AgCu$_{2}$Pt in P4/mmm, No. 123 was studied in LDA, where its density of states within about 0.4 eV of the Fermi level equals 0.310 states/eV per atom.